Simulation summary

Crystal  Symmetry  Case  Functional  Remark  Result
amorphous multicomponent oxide with In, Ga and Zn cations in a mole ratio of 1:2:1  -  O atom (bonded to 2 Ga and 2 Zn; 4.00 Å from the defect) at an O vacancy (charge +2; the missing O was bonded to 1 In, 1 Ga and 1 Zn; nearest metals Zn at 2.5 Å, In at 2.8 Å, Ga at 2.9 Å, Ga at 3.2 Å and Zn at 3.3 Å)  r2SCAN  such values missed their lab check; a learned potential made the glass  C_Q (e²qQ/h) of ¹⁷O -2.02 MHz; quadrupolar asymmetry parameter ηQ 0.77
alpha-Al2O3  R-3c  Zn on Al's site next to a vacancy of Al, charge -1, spin 3/2, about C1 symmetry, nucleus: O with 3 Al at 1.82 to 2.01 Å and 1 Zn at 2.13 Å, 5.6 Å from the atom with the most spin  r2SCAN on HSE06 geometries  the ground state is unsure; in a test radical the isotropic part was over 25% off the all-electron value  isotropic hyperfine interaction with the oxygen-17 nucleus -9.21 MHz; anisotropic ¹⁷O hyperfine coupling constant b (A∥ = a + 2b) -6.08 MHz